Y at the Σ5 (001) twist grain boundary in bcc Mo, one solute atom per 0.99 nm²
functional: RPBE
remark: the same calculation in r2SCAN missed its lab check
segregation energy at the most stable site, relative to a substitutional site in bulk Mo (negative = favorable segregation): -1.13 eV